When n-type conduction in PbSe2 [I4/mcm, no. 140] is calculated with r2SCAN with spin–orbit coupling (remark: The undoped crystal's own electrons and holes change the coefficient by 10 μV/K or more up to 10¹⁹ per cm³ at 300 K, up to 10²⁰ at 600 K and up to 10²⁰ at 900 K, and the second set's often at heavier doping and lower temperature too. Those values hang on the overlap, and on giving electrons and holes the same relaxation time. r2SCAN can close a real gap. HSE06 gives these bands no gap), the maximum power factor divided by relaxation time at 300 K is 3.0 ×10¹⁰ W/(m K² s), the maximum power factor divided by relaxation time at 600 K is 9.8 ×10¹⁰ W/(m K² s) and the maximum power factor divided by relaxation time at 900 K is 18 ×10¹⁰ W/(m K² s).

We ran DFT-r2SCAN on InAl4S7 [Pmn21, no. 31] (absolute temperature 600 K) and found that its κL along a is 1.2 W m⁻¹ K⁻¹, its phonon thermal conductivity along b is 1.6 W m⁻¹ K⁻¹ and its κL along c is 2.0 W m⁻¹ K⁻¹.

When holes in Bi4V2O11 [P-1] is calculated with HSE06 with spin–orbit coupling, the maximum power factor divided by relaxation time at 300 K is 10 ×10¹⁰ W/(m K² s), the maximum power factor divided by relaxation time at 600 K is 16 ×10¹⁰ W/(m K² s) and the maximum power factor divided by relaxation time at 900 K is 17 ×10¹⁰ W/(m K² s).

We ran r2SCAN+rVV10 on C2H6MnO6P2 [P-1, no. 2] (absolute temperature 300 K) and found that its κL along a is 2.1 W m⁻¹ K⁻¹, its phonon thermal conductivity along b is 2.3 W m⁻¹ K⁻¹ and its κL along c is 1.8 W m⁻¹ K⁻¹.